Task: estimate the r2SCAN result for Ti2Nb5Rh (#55).
Answer: formation energy -0.18 eV per atom

Q: What does r2SCAN shifted to the HSE06 gap give for AgSc2PuO8 (#12)?
A: The refractive index at 589 nm (at 27° from a) is 2.26, the refractive index at 589 nm (at 33° from c) is 2.69 and the refractive index at 589 nm (along b) is 2.90.

Q: What does r2SCAN+U give for Cs2Pu(PO4)2 (#164)?
A: The sizes of spin moments (with spin-orbit coupling, Pu) is 3.41 μB.

Q: What does r2SCAN give for LaNi4Ge (#65)?
A: The formation energy is -0.42 eV per atom.

Task: estimate the r2SCAN result for MgSiO3 (Pna21).
Answer: energy above hull 7 meV/atom, cohesive energy 6.04 eV/atom and density 3.17 g/cm³
Experimentally, MgSiO3 (pyroxene) has a density of 3.21 g/cm³ (298 K, magnesium end-member).

Q: What does r2SCAN+rVV10 give for Rb2PuZrTe4 (#10)?
A: The plasma frequency is 1.33 eV, the rms Fermi velocity is 2.21 ×10⁵ m/s, the resistivity times mean free path is 67.4 ×10⁻¹⁶ Ω m², the lowest plasma frequency is 0.26 eV, the highest plasma frequency is 1.64 eV and the resistivity times mean free path along best axis is 43.1 ×10⁻¹⁶ Ω m².

Task: estimate the HSE06 result for Sr2PdP2 (#12).
Answer: calculated band gap 0.00 eV

Q: What does r2SCAN+rVV10 give for C12H8O2S (P21)?
A: The gap slope with pressure is -186 meV/GPa, the calculated gap slope with log volume is 1.89 eV, the calculated least direct gap slope with log volume is 1.74 eV and the hydrostatic bulk modulus is 10.2 GPa.